Computed values

CuAu-ordered GaInP2 in P-4m2, at 1.5 GPa by GGA-PBE -> theoretical band gap 0.88 eV [observed: GaInP2 (phase not stated) at ambient pressure: band gap 1.8 eV]
CdSnSe₂ in P-6m2 by HSE -> theoretical band gap 0.00 eV
ordered Ga₀.₅Al₀.₅Sb in P3m1, ε_biax = -1.5% in the (11-20) plane by LDA -> theoretical band gap 0.17 eV
CdMg₂ZnTe₄ in P-42m, uniaxially strained by +2% along [100], zero transverse strain by HSE06@PBE -> theoretical band gap 2.24 eV
HfSiO₄ (hafnium silicate) in F-43m by r²SCAN -> theoretical band gap 5.34 eV [observed: HfSiO4 (amorphous): band gap 6.0 eV]
ordered Si₀.₅Ge₀.₅ in P6₃/mmc by RPBE -> theoretical band gap 0.00 eV [observed: Si0.5Ge0.5 (alloy, amorphous): optical gap 1.45 eV (film, hydrogenated a-Si,Ge:H, about 50 at.% Ge, glow discharge, Tauc plot)]
LaAgOS (lanthanum silver oxysulfide) in I-4m2 by HSE -> theoretical band gap 1.32 eV
ZrCrN₂ in P-6m2, fixed ZrMoN₂ cell by GGA-PBEsol (remark: doubtful) -> theoretical band gap 0.00 eV